DFT results

Formula & System & Functional & Remark & Result \\
\hline
the aqueous cleavage of the Si-N bond of Si(NHSiH3)2(NH2)-NHSiH3 (a cluster model of silicon nitride) by HF & 3 further explicit waters, etchant at 1 mol/L, associative path & r2SCAN-D4/SMD//B3LYP-D4 & this method missed its lab check; the change with temperature is unreliable; probably overstates the barrier, as another protonated group would leave first; ωB97M-V's Si-N barriers are far below those from measured etch rates & log10 k (Eyring, per bond, k in s⁻¹, 80 °C, 1 M etchant) 3.9 \\
H₃O⁺-assisted cleavage of the Si–N bond of Si(OH)₃-NHSiH₃ (a Si3N4 model cluster) by H₃PO₄ in water & 3 further explicit waters, etchant at 1 mol/L, its parts already together, associative path & ωB97M-V/C-PCM//B3LYP-D4 & this method missed its lab check; the change with temperature is unreliable; ωB97M-V's Si-N barriers are far below those from measured etch rates & log10 of the Eyring rate constant per bond (s⁻¹) at 80 °C and 1 M preassociated etchant 6.5; log10 of the Eyring rate constant per bond (s⁻¹) at 160 °C and 1 M preassociated etchant 5.7 \\
H₃PO₄-promoted aqueous-phase hydrolysis of the B-O linkage in the B(OH)₂-OB(OH)₂ cluster representing B₂O₃ & 3 further explicit waters, etchant at 1 mol/L, associative path & LC-ωPBE-D3(BJ)/SMD//B3LYP-D4 & this method missed its lab check; the change with temperature is unreliable & log10 k (Eyring, per bond, k in s⁻¹, 80 °C, 1 M etchant) 4.5; log10 k (Eyring, per bond, k in s⁻¹, 160 °C, 1 M etchant) 4.3 \\
aqueous-phase attack of the H₂F₃⁻ ion that cleaves the Si–N bond of Si(NHSiH₃)₂(OH)-NHSiH₃ (a cluster representing silicon nitride) & 3 further explicit waters, etchant at 1 mol/L, associative path & LC-ωPBE-D3(BJ)/SMD//B3LYP-D4 & this method missed its lab check; the change with temperature is unreliable; ωB97M-V's Si-N barriers are far below those from measured etch rates & log10 k (Eyring, per bond, k in s⁻¹, 80 °C, 1 M etchant) 4.4 \\
Si–N scission reaction between F⁻ and a water-solvated silicon nitride cluster (Si(NHSiH₃)(NH₂)₂-NHSiH₃) & 3 further explicit waters, etchant at 1 mol/L, associative path & ωB97M-V/C-PCM//B3LYP-D4 & this method missed its lab check; the change with temperature is unreliable; ωB97M-V's Si-N barriers are far below those from measured etch rates & log10 k (Eyring, per bond, k in s⁻¹, 80 °C, 1 M etchant) -1.0 \\
the aqueous cleavage of the Si-Si bond of SiH2(OH)-SiH2CH3 (a cluster model of carbon-doped silicon) by F⁻ & 3 further explicit waters, etchant at 1 mol/L, associative path & PBE0-D3(BJ)/SMD//B3LYP-D4 & this method missed its lab check; the change with temperature is unreliable & log10 k (Eyring, per bond, k in s⁻¹, 80 °C, 1 M etchant) -1.6 \\
V–O bond cleavage in VO(OH)₂-OVO(OH)₂ (a cluster model of V₂O₅) by H₃PO₄ in aqueous solution & 3 further explicit waters, etchant at 1 mol/L, a path on which the metal first binds the new group & PBE0-D3(BJ)/SMD//B3LYP-D4 & this method missed its lab check; the change with temperature is unreliable; the metal has fewer neighbors than in many solids, so may react far more easily than its film; the metal may hold too few waters; ωB97M-V's barriers on metals are below measured ones; forms with a further bridge, which can be much lower, were left out & log10 k (Eyring, per bond, k in s⁻¹, 80 °C, 1 M etchant) 4.1; log10 k (Eyring, per bond, k in s⁻¹, 160 °C, 1 M etchant) 3.5 \\
Sc–O bond cleavage in Sc(OH)₂(H₂O)-OSc(OH)₂(H₂O) (a cluster model of Sc₂O₃) by HF in aqueous solution & 3 further explicit waters, etchant at 1 mol/L, a path on which the metal first binds the new group & ωB97M-V/C-PCM//B3LYP-D4 & this method missed its lab check; the change with temperature is unreliable; the metal has fewer neighbors than in many solids, so may react far more easily than its film; the metal may hold too few waters; ωB97M-V's barriers on metals are below measured ones; forms with a further bridge, which can be much lower, were left out & log10 k (Eyring, per bond, k in s⁻¹, 80 °C, 1 M etchant) 3.1 \\
the aqueous oxidation of the Si-Ge bond of Si(OSiH3)2(GeH3)-GeH3 (a cluster model of SiGe under its native oxide) by H2O2 & 3 further explicit waters, etchant at 1 mol/L, multistep oxidation & LC-ωPBE-D3(BJ)/SMD//B3LYP-D4 & this method missed its lab check; the change with temperature is unreliable; ωB97M-V's barriers for Ge and SiGe are far above those from measured etch rates & log10 k (Eyring, per bond, k in s⁻¹, 80 °C, 1 M etchant) -6.7 \\
Si–C bond cleavage in the SiC or SiCO cluster model Si(OH)₃-CH₂SiH₃ by F⁻ in aqueous solution & 4 further explicit waters, etchant at 1 mol/L, associative path & ωB97M-V/C-PCM//B3LYP-D4 & this method missed its lab check; the change with temperature is unreliable & log10 k (Eyring, per bond, k in s⁻¹, 80 °C, 1 M etchant) -7.8 \\
silicon–hydrogen bond cleavage in SiH₃-H by HF under aqueous conditions & 3 further explicit waters, etchant at 1 mol/L, associative path & PBE0-D3(BJ)/SMD//B3LYP-D4 & this method missed its lab check; the change with temperature is unreliable & log10 k (Eyring, per bond, k in s⁻¹, 80 °C, 1 M etchant) -0.3 \\
aqueous cleavage of the Si-Sb bond of SiH2(OH)-SbH2 (a cluster model of antimony-doped silicon) by OH⁻ & 3 further explicit waters, etchant at 1 mol/L, associative path & LC-ωPBE-D3(BJ)/SMD//B3LYP-D4 & this method missed its lab check; the change with temperature is unreliable & log10 k (Eyring, per bond, k in s⁻¹, 80 °C, 1 M etchant) 4.5 \\
Zn-O bond cleavage in Zn(OH)(H₂O)₂-OSn(OH)₃ (a cluster model for In, Ga, Zn or Sn oxides such as IGZO or ITO) by OH⁻ in aqueous solution & 3 further explicit waters, etchant at 1 mol/L, hydrolysis & LC-ωPBE-D3(BJ)/SMD//B3LYP-D4 & this method missed its lab check; the change with temperature is unreliable; the metal has fewer neighbors than in many solids, so may react far more easily than its film; the metal may hold too few waters; ωB97M-V's barriers on metals are below measured ones; forms with a further bridge, which can be much lower, were left out & log10 k (Eyring, per bond, k in s⁻¹, 80 °C, 1 M etchant) 3.3 \\
aqueous cleavage of the Si-O bond of Si(CH3)-O at a corner of the cage Si4O6, whose other corners bear H (a cluster model of a low-k organosilicate) by OH⁻ & 3 further explicit waters, etchant at 1 mol/L, associative path & r2SCAN-D4/SMD//B3LYP-D4 & this method missed its lab check; the change with temperature is unreliable & log10 k (Eyring, per bond, k in s⁻¹, 80 °C, 1 M etchant) 4.2 \\
aqueous Si(OH)₂F-OSi(OH)₃ + OH⁻ reaction (Si–O cleavage, SiO₂ cluster model) & 4 further explicit waters, etchant at 1 mol/L, associative path & LC-ωPBE-D3(BJ)/SMD//B3LYP-D4 & this method missed its lab check; the change with temperature is unreliable & log10 k (Eyring, per bond, k in s⁻¹, 80 °C, 1 M etchant) 7.1 \\
oxidative reaction of CH3C(O)OOH with the Si–H bond of SiH₂(SiH₃)–H (a molecular model of silicon) in aqueous medium & 3 further explicit waters, etchant at 1 mol/L, multistep oxidation & DLPNO-CCSD(T)/CBS//B3LYP-D4 plus ωB97M-V/SMD solvation & this method missed its lab check; the change with temperature is unreliable & log10 k (Eyring, per bond, k in s⁻¹, 80 °C, 1 M etchant) -9.9 \\
the aqueous cleavage of the Ge-Si bond of GeH2-Si on an edge of a ten-atom cage cut from silicon and capped with H, as on a (100) face, with Si elsewhere (a cluster model of SiGe) by HF & 3 further explicit waters, etchant at 1 mol/L, direct path with no adduct & PBE0-D3(BJ)/SMD//B3LYP-D4 & this method missed its lab check; the change with temperature is unreliable; ωB97M-V's barriers for Ge and SiGe are far above those from measured etch rates & log10 k (Eyring, per bond, k in s⁻¹, 80 °C, 1 M etchant) -14.7 \\
breaking of the Sc-O bond in a cluster model of Sc₂O₃, Sc(OH)₂(H₂O)-OSc(OH)₂(H₂O), by HF with H₃O⁺ participation in the aqueous phase & 3 further explicit waters, etchant at 1 mol/L, its parts already together, a path on which the metal first binds the new group & ωB97M-V/C-PCM//B3LYP-D4 & this method missed its lab check; the change with temperature is unreliable; the metal has fewer neighbors than in many solids, so may react far more easily than its film; the metal may hold too few waters; ωB97M-V's barriers on metals are below measured ones; forms with a further bridge, which can be much lower, were left out & log10 of the Eyring rate constant per bond (s⁻¹) at 80 °C and 1 M preassociated etchant 2.2 \\
Sn-O hydrolysis step in acidic wet etching of SnO₂ (modeled by the Sn(OH)₃-OSn(OH)₃ cluster) with aqueous H₃O⁺ & 2 further explicit waters, etchant at 1 mol/L, hydrolysis & LC-ωPBE-D3(BJ)/SMD//B3LYP-D4 & this method missed its lab check; the change with temperature is unreliable; the metal has fewer neighbors than in many solids, so may react far more easily than its film; the metal may hold too few waters; ωB97M-V's barriers on metals are below measured ones; forms with a further bridge, which can be much lower, were left out & log10 k (Eyring, per bond, k in s⁻¹, 80 °C, 1 M etchant) 4.5; log10 k (Eyring, per bond, k in s⁻¹, 160 °C, 1 M etchant) 5.9 \\
Ge–Si oxidation reaction between ClO⁻ and the GeH₂(SiH₃)–SiH₃ molecular cluster model of SiGe in aqueous solution & 3 further explicit waters, etchant at 1 mol/L, one-step oxidation & LC-ωPBE-D3(BJ)/SMD//B3LYP-D4 & this method missed its lab check; the change with temperature is unreliable; ωB97M-V's barriers for Ge and SiGe are far above those from measured etch rates & log10 k (Eyring, per bond, k in s⁻¹, 80 °C, 1 M etchant) -0.3 \\
Si-O bond-breaking step in wet etching of low-k SiCOH (modeled by the Si(CH₃)₃-OH cluster) by H₃PO₄ in water & 3 further explicit waters, etchant at 1 mol/L, direct path with no adduct & ωB97M-V/C-PCM//B3LYP-D4 & this method missed its lab check; the change with temperature is unreliable; a structure keeps a stray imaginary mode & log10 k (Eyring, per bond, k in s⁻¹, 80 °C, 1 M etchant) -3.2; log10 k (Eyring, per bond, k in s⁻¹, 160 °C, 1 M etchant) -1.7 \\
aqueous cleavage of the Si-O bond of SiF3-OAs(OH)2 (a cluster model of arsenic-doped oxide) by F⁻ & 3 further explicit waters, etchant at 1 mol/L, associative path & r2SCAN-D4/SMD//B3LYP-D4 & this method missed its lab check; the change with temperature is unreliable & log10 k (Eyring, per bond, k in s⁻¹, 80 °C, 1 M etchant) 8.7 \\
aqueous Ta–N bond cleavage by H2O in TaO(OH)₂-NHTaO(OH)₂ (oxidized Ta nitride surface cluster) & 3 further explicit waters, in pure water, hydrolysis & ωB97M-V/C-PCM//B3LYP-D4 & this method missed its lab check; the change with temperature is unreliable; the metal has fewer neighbors than in many solids, so may react far more easily than its film; the metal may hold too few waters; ωB97M-V's barriers on metals are below measured ones; forms with a further bridge, which can be much lower, were left out & log10 of the reaction rate per bond in 1/s from the Eyring equation for pure water at 80 °C 5.3; log10 of the reaction rate per bond in 1/s from the Eyring equation for pure water at 160 °C 6.8 \\
aqueous-phase attack of the OH⁻ ion that cleaves the Si–N bond of Si(NH₂)₃-NHSi(OH)₃ (a cluster representing silicon nitride) & 3 further explicit waters, etchant at 1 mol/L, associative path & r2SCAN-D4/SMD//B3LYP-D4 & this method missed its lab check; the change with temperature is unreliable; ωB97M-V's Si-N barriers are far below those from measured etch rates & log10 k (Eyring, per bond, k in s⁻¹, 80 °C, 1 M etchant) 5.3 \\